DFT results

We ran rev-vdW-DF2 on trigonal Ag2PbPI (space group #156) and found that its C$_{13}$ is 29.23 GPa, its C$_{33}$ is 56.94 GPa, its C$_{44}$ is 15.70 GPa, its Poisson's ratio from the Hill-averaged bulk and shear moduli is 0.332, its polycrystalline P-wave velocity is 2.919 km/s and its shear sound speed (polycrystalline) is 1.463 km/s.